orthorhombic Ge1 Pt2 Si1 in #26 was studied in r2SCAN meta-GGA, where its interband ε2 at 0.5 eV equals 36, its interband ε2 at 0.75 eV equals 26, its interband ε2 at 1 eV equals 18, its interband ε2 at 1.25 eV equals 14, its interband ε2 at 1.5 eV equals 13 and its interband ε2 at 2 eV equals 17.
Within r2SCAN meta-GGA, tetragonal Au2 La2 Sr1 in #127 is found to have an electric field gradient Vzz at Sr of 6.02 ×10²¹ V/m², a ηQ(Sr) of 0.00, an unsigned quadrupole coupling constant (QCC) of Sr of 44.4 MHz, a maximum strontium nuclear quadrupole resonance (NQR) frequency of 7.40 MHz, an electric field gradient Vzz at La of 6.55 ×10²¹ V/m² and a ηQ(La) of 0.57.